Simulation summary

Q: What does r2SCAN on r2SCAN+rVV10 geometries give for a surface Pt atom (bonded to H and 9 Pt, and to Si of the adsorbate; 0.1 Å above the adsorbate-free surface's top heavy atom; one of 3 alike) beside reacted Si2H6 (split into 2 × SiH (on Pt) and 4 × H (on Pt)) on bare Pt(111) slab (adsorbed at a surface density of 0.94 × 10¹⁴ per cm²) (remark: other products may be lower)?
A: The net Bader charge of the platinum atom in the ground state is -0.45 e and the final-state partial charge on Pt from Bader analysis, including the charge of the core hole is -0.30 e.